Simulation summary

- wurtzite GaN with Si on 12.5% of the cation sites and compensating vacancies on 4.17% of the cation sites, stress-free, one quasi-random Ga40Si6N48 cell: r2SCAN+rVV10 cell volume normalised by the number of cation sites 21.97 Å³, c/a 1.627, mean dimensionless internal parameter, u 0.3771
- the gas-phase protolysis AlH(CH3)2 + N2H4 → AlH(NH2NH)(CH3) + CH4: r2SCAN-D4//ωB97X-D3(BJ) H(products) − H(reactants) at 298 K -112.3 kJ/mol
- solid Ga(C7H13N2)(Me)2 (C7H13N2 has SMILES CN=C(C)C=C(C)[N-]C), molecular crystal, space group Pmmn, 2 formula units per primitive cell, hypothetical packing copied from the Al analogue: r2SCAN+rVV10//rev-vdW-DF2 (remark: the same calculation in rev-vdW-DF2 missed its lab check on differences between like compounds) energy of sublimation in the static-lattice approximation 106.0 kJ/mol, sublimation enthalpy ΔH_sub at 298 K 100.8 kJ/mol
- amorphous InGaZnO4 with 6.9 OH/nm², reaction O-TaCl4* + H2O → O-TaCl3(OH)* + HCl (co-reactant's ligand exchange; following O-H* + TaCl5 → O-TaCl4* + HCl; the grafted Ta is bonded to one O and one OH of the surface), 1.16 nm² simulation cell: r2SCAN+rVV10 (remark: one patch of a glass that a learned potential made) Ta-O internuclear distance across the new bond in the optimized product structure 1.89 Å
- 4-atom W cluster on α-cristobalite SiO2(101) with 4.9 F per 100 Å², lowest-energy flat-lying configuration: r2SCAN+rVV10 closest W···W contact within the cluster 2.29 Å, nearest-neighbor distance to a surface F atom 2.39 Å, net Bader charge of the cluster 0.22 e, μ_spin(cluster), Hirshfeld 0.1 μ_B, E_adh (vs. isolated cluster at its as-adsorbed geometry, positive if bound) 1.02 eV
- hydrogenated amorphous silicon carbide (SiC:H) with 42% H (modelled as Si40C44H60), reaction Si-Si + HCl → Si-Cl + H-Si of one molecule with one Si-Si bond, at one 2.39 Å bond picked as typical, with the attacked Si bonded to 2 C and 2 Si, and the leaving Si to 1 H, 2 C and 1 Si at angles of 98°, 116° and 116° to the bond: r2SCAN on r2SCAN+rVV10 geometries (remark: the same calculation in r2SCAN+rVV10 missed its lab check on reaction energies; the glass is a bond-switching model) energy change on reaction, starting from the free gas and the gas-free glass (negative when favoured) -0.31 eV
- an isolated pair of neutral Ar and La atoms, lowest electronic state found, relative to the separate atoms: scalar-relativistic LDA (remark: not checked against measurements) interaction energy at a separation of 3.25 Å -0.059 eV, interaction energy at a separation of 3.5 Å -0.054 eV
- cubic aluminum phosphide, Ta replacing Al (Ta_Al): r²SCAN r_min(Ta–P), charge state q = +1 2.43 Å, Ta displacement from the ideal lattice site, charge state +1 0.05 Å, r_min(Ta–P), charge state q = 0 2.44 Å, Ta displacement from the ideal lattice site, charge state 0 0.02 Å